formula, space group, system, functional, heat of solution of Ti on Hf's site [eV], heat of solution of Ti on Hf's site at saturation [eV], change of volume by one atom of Ti on Hf's site [Å³]
ScHf2N2, "Immm, no. 71", dilute-limit Ti incorporation, DFT-PBEsol, -0.14, 0.08, -3.8